Calculated properties

[PET-OMat-S (machine-learned potential)] HfNiPb [Pnma, orthorhombic]: VRH shear modulus G = 28.51 GPa, Young's modulus (Voigt–Reuss–Hill average) = 76.01 GPa, Hill-averaged Poisson ratio = 0.333, longitudinal acoustic velocity (polycrystalline average) = 2.998 km s⁻¹, polycrystalline shear wave velocity = 1.500 km s⁻¹, θ_D^el = 186.4 K
[PBEsol] Bi₅Hg₂Sn [Cm, monoclinic]: volume = 28.8 Å3/atom
[PET-MAD-S 1.6 (machine-learned potential)] CaF₆Tc [R3̄, rhombohedral]: ΔH_f = -2.89 eV atom⁻¹
[r²SCAN] CoCuO₄ [I4₁md, tetragonal], at 12 GPa: magnetic moment = 0.32 μB per atom
[TASK] HLi₂PS₄ [P1, triclinic], -2% uniaxial strain along [100]: theoretical lowest direct bandgap = 3.736 eV
[PBEsol] Co₅Sb₂Y₂ [P4/mmm, tetragonal]: ΔH_f = -0.11 eV atom⁻¹
[HISS] Ag₅Au₂ [I4/mmm, tetragonal], -1% biaxial strain in the (100) plane (remark: doubtful: the k-mesh, or the interpolation on it, may be too coarse): average DOS within approximately ±0.2 eV of the Fermi level = 0.182 states/eV per atom
[LDA] ordered ScMn₂Si₀.₅Ge₀.₅C [Amm2, orthorhombic], +4.5% shear strain between [100] and [001]: theoretical E_g = 0.00 eV
[HSE06] ordered Sn₁.₅GeSi₀.₅N₄ [R3m, rhombohedral], +1% uniaxial strain along [1-100]: theoretical E_g = 1.96 eV
[r²SCAN] ordered Hf₀.₅Zr₀.₅Fe₂ [F4̄3m, cubic]: c44 = 102.2 GPa, largest atomic spin magnetic moment = 2.480 μB, Hill-averaged Poisson ratio = 0.239, longitudinal acoustic velocity (polycrystalline average) = 5.337 km s⁻¹, polycrystalline shear wave velocity = 3.127 km s⁻¹, θ_D^el = 421.4 K
[SCAN] Cu₃Mo₂ [P4/nmm, tetragonal] (remark: doubtful): 589 nm reflectivity = 56.94 %, optical constant n at 589 nm = 3.238, extinction coefficient at 589 nm = 3.481, extinction coefficient at 193 nm = 2.454
[PBEsol] Sr4TiCoO8 [Cmmm], at 4 GPa: volume = 12.4 Å3/atom